DD-r2SCANH predicts that ordered In0.5Al0.5P0.75As0.25 (P-4m2, no. 115) has a calculated smallest direct gap of 2.140 eV.

r²SCAN gives BaAgSeF (P4/nmm, no. 129) a calculated smallest direct gap of 1.751 eV.